Calculated properties

formula; symmetry; system; functional; result
orthorhombic AuCuSn8; #21; under uniaxial strain of +2% in the [100] direction; DFT (PBEsol); "maximum first-shell bond length around gold 2.916 angstrom; average transverse strain -0.685 %"
orthorhombic LiAuO; #70; under uniaxial strain of -1.5% in the [100] direction; DFT (PBE); "maximum first-shell bond length around gold 2.093 angstrom; average transverse strain 0.796 %"
monoclinic Pt2AuAg; #10; +0.75% biaxial strain parallel to (001); DFT (PBEsol); "maximum first-shell bond length around gold 2.833 angstrom; relative change in the (001) interplanar spacing -0.733 %"
alpha-AuO2F6; -; under uniaxial strain of -3% in the [100] direction; r²SCAN+D3(BJ); "maximum first-shell bond length around gold 1.921 angstrom; average transverse strain 0.974 %"
orthorhombic AuSn8Sb; #21; -1.6% biaxial strain parallel to (001); r2SCAN meta-GGA; "maximum first-shell bond length around gold 2.935 angstrom; relative change in the (001) interplanar spacing 2.075 %"
orthorhombic CoAuIn2; #65; +3% biaxial strain parallel to (100); DFT (PBE); "maximum first-shell bond length around gold 2.929 angstrom; relative change in the (100) interplanar spacing -1.986 %"
orthorhombic Li12Au4SO11; #38; under uniaxial strain of -0.75% in the [010] direction; DFT (PBEsol); "maximum first-shell bond length around gold 2.234 angstrom; average transverse strain 0.218 %"
monoclinic Au3CuSn4; #12; +2% biaxial strain parallel to (001); r2SCAN meta-GGA; "maximum first-shell bond length around gold 2.994 angstrom; relative change in the (001) interplanar spacing -2.201 %"
orthorhombic AuSn2Sb2; #41; -2% biaxial strain parallel to (001); DFT (PBEsol); "maximum first-shell bond length around gold 2.944 angstrom; relative change in the (001) interplanar spacing 2.523 %"
orthorhombic AuBiH4; #65; at p = 3 GPa; rev-vdW-DF2; "maximum first-shell bond length around gold 1.922 angstrom; (V − V_0)/V_0 -5.286 %"